Computed values

When an O atom (neighbours Zn at 1.96 Å (which has 3 O), Zn at 1.97 Å (4 O), In at 2.11 Å (5 O), In at 2.16 Å (5 O); 2.71 Å from the defect) at an O vacancy (charge 0; the missing O was bonded to 2 In and 2 Zn; nearest metals Zn at 1.7 Å, In at 1.8 Å, In at 2.0 Å, Zn at 2.4 Å and Zn at 3.1 Å) in In-Ga-Zn oxide (amorphous, 5:1:6 metal atomic ratio) (1 eV line broadening, absolute energy scale set by the measured peak of ZnO) is calculated with r2SCAN with half a core hole (remark: such values missed their lab check; a learned potential made the glass), the O K-edge XANES peak energy (peak 5 of 5) is 546.0 eV.
When an O atom (neighbours Zn at 1.97 Å (which has 4 O), Zn at 1.99 Å (4 O), Zn at 1.99 Å (4 O), In at 2.16 Å (5 O)) in amorphous In-Zn oxide (In:Zn = 1:3) (defect-free, quenched sample 1, 1 eV broadening, energy scale calibrated to ZnO's measured peak) is calculated with r2SCAN with a full core hole (remark: such values missed their lab check; a learned potential made the glass), the O K-edge XANES peak energy (peak 5 of 5) is 546.7 eV.
We ran LAK with a full core hole on r2SCAN geometries on an O atom (neighbours Ga at 1.82 Å (which has 4 O), In at 2.10 Å (4 O), In at 2.23 Å (5 O); 3.16 Å from the defect) at an O vacancy (charge +2; the missing O was bonded to 1 In and 2 Zn; nearest metals In at 2.3 Å, Zn at 2.5 Å, Zn at 2.8 Å, Ga at 3.2 Å and Ga at 3.4 Å) in reduced-density amorphous InGaZnO$_{4}$ (ρ = 4.75 g cm⁻³) (1 eV line broadening, absolute energy scale set by the measured peak of ZnO) (remark: such values missed their lab check; a learned potential made the glass) and found that its O K-edge XANES peak energy (peak 5 of 6) is 540.8 eV and its O K-edge XANES peak energy (peak 6 of 6) is 544.0 eV.
We ran r2SCAN with a full core hole on an O atom (neighbours Zn at 1.93 Å (which has 4 O), In at 2.09 Å (5 O), In at 2.14 Å (6 O); 2.01 Å from the defect) at an O vacancy (charge +2; the missing O was bonded to 2 In and 2 Zn; nearest metals Zn at 1.8 Å, In at 2.3 Å, Zn at 2.9 Å, In at 2.9 Å and Zn at 3.2 Å) in amorphous In-Ga-Zn oxide (In:Ga:Zn = 2:1:2) (1 eV broadening, energy scale calibrated to ZnO's measured peak) (remark: such values missed their lab check; a learned potential made the glass) and found that its O K-edge XANES peak energy (peak 5 of 6) is 542.9 eV and its O K-edge XANES peak energy (peak 6 of 6) is 547.0 eV.
We ran LAK with a full core hole on r2SCAN geometries on an O atom (neighbours In at 2.13 Å (which has 5 O), In at 2.24 Å (5 O), In at 2.29 Å (5 O), In at 2.52 Å (6 O); 2.71 Å from the defect) at an O vacancy (charge +2; the missing O was bonded to 3 In; nearest metals In at 2.2 Å, In at 2.4 Å, In at 2.6 Å, In at 3.2 Å and In at 3.6 Å) in In$_{2}$O$_{3}$ with an amorphous structure (1 eV line broadening, absolute energy scale set by the measured peak of ZnO) (remark: such values missed their lab check; a learned potential made the glass) and found that its O K-edge XANES peak energy (peak 5 of 5) is 544.6 eV.
We ran r2SCAN with a full core hole on an O atom (neighbours Ga at 1.85 Å (which has 4 O), Ga at 1.88 Å (4 O), In at 2.12 Å (5 O); 2.57 Å from the defect) at an O vacancy (charge 0; the missing O was bonded to 1 In, 1 Ga and 1 Zn; nearest metals Zn at 1.5 Å, Ga at 1.6 Å, In at 2.5 Å, Ga at 3.1 Å and Ga at 3.1 Å) in In-Ga-Zn oxide (amorphous, 1:3:2 metal atomic ratio) (1 eV line broadening, absolute energy scale set by the measured peak of ZnO) (remark: such values missed their lab check; a learned potential made the glass) and found that its O K-edge XANES peak energy (peak 5 of 5) is 547.3 eV.
When an O atom (neighbours Ga at 1.86 Å (which has 5 O), Zn at 1.87 Å (4 O), In at 2.05 Å (5 O); 2.51 Å from the defect) at an O vacancy (charge +2; the missing O was bonded to 2 In and 2 Zn; nearest metals Zn at 2.2 Å, Zn at 2.4 Å, In at 2.5 Å, In at 2.7 Å and Ga at 2.9 Å) in In-Ga-Zn oxide (amorphous, 2:1:1 metal atomic ratio) (1 eV line broadening, absolute energy scale set by the measured peak of ZnO) is calculated with r2SCAN with a full core hole (remark: such values missed their lab check; a learned potential made the glass; includes a lasting rearrangement of the glass), the O K-edge XANES peak energy (peak 5 of 5) is 545.6 eV.
We ran r2SCAN with a full core hole on an O atom (neighbours In at 2.05 Å (which has 5 O), In at 2.08 Å (5 O), In at 2.20 Å (6 O); 2.98 Å from the defect) at an O vacancy (charge +2; the missing O was bonded to 1 In, 1 Ga and 2 Zn; nearest metals Zn at 2.0 Å, Zn at 2.3 Å, In at 2.6 Å, Ga at 2.6 Å and In at 3.3 Å) in amorphous In-Ga-Zn oxide (In:Ga:Zn = 3:1:2) (1 eV broadening, energy scale calibrated to ZnO's measured peak) (remark: such values missed their lab check; a learned potential made the glass) and found that its O K-edge XANES peak energy (peak 5 of 5) is 544.1 eV.